Computed values

r2SCAN-L predicts that rubidium rhodium selenide (RbRhSe2) in R-3m, #166 has a harmonic average of the effective mass of holes over crystal directions of 1.197 m_e.
PBEsol gives lithium zinc aluminum selenide (LiZn2AlSe4) in I-4, #82 a formation energy from the elements of -0.85 eV atom⁻¹.
PBEsol predicts that alpha-B in R-3m, #166 (under uniaxial strain of +2.25% in the [11-20] direction, other dimensions fixed) has a low-frequency dielectric constant of 9.7. As measured, unstrained B (β-B, R-3m) has a static permittivity of 13 (at 0.5 MHz).
PBEsol gives Pt3Cd2 intermetallic in C2/m, #12 a volume of 16.3 A^3/atom.
vdW-DF-cx predicts that TaNbTiN3 in Amm2 has a density of states N(E) averaged over approximately EF ± 0.2 eV of 0.488 states/eV per atom.
HSE06 gives SrBi2Ga2O7 in R32 (on the lattice of SrBi2Al2O7) a theoretical band-gap energy of 4.32 eV.
PET-OMat-S (machine-learned potential) predicts that potassium lutetium oxide (KLuO2) in R3m, #160 has a lowest optical-branch frequency at the BZ center (negative for an imaginary mode) of 80.95 cm^-1, a direction-averaged lattice contribution to the thermal conductivity at 300 K of 9.292 W m-1 K-1, a κL (⊥ c, 300 K) of 11.70 W m-1 K-1, a c-axis lattice thermal conductivity at 300 K of 4.474 W m-1 K-1 and an orientation-averaged phonon thermal conductivity at 300 K for isotopically pure material of 9.339 W m-1 K-1.
optB88-vdW predicts that AlPt intermetallic in Pm-3m, #221 (same cell size and shape as ScPt) has a B0 of 59 GPa.
DD-RSH-CAM gives ZnCs2I3Cl in Immm, #71 a theoretical direct gap Eg,dir of 4.157 eV.
r2SCAN predicts that rubidium silver fluoride (RbAgF6) in R-3m, #166 (under an applied pressure of 1.5 GPa) has a theoretical direct gap Eg,dir of 1.966 eV.
HSE06 predicts that Y2SSe2 in Immm, #71 has a theoretical band-gap energy of 1.94 eV.
PBEsol gives scandium titanium nitride (Sc2TiN3) in Immm, #71 a density of states N(E) averaged over approximately EF ± 0.2 eV of 0.227 states/eV per atom, an unscreened plasma energy averaged over polarisation directions of 5.072 eV and a ρ × λ (directional average) of 13.05 10⁻¹⁶ Ω m².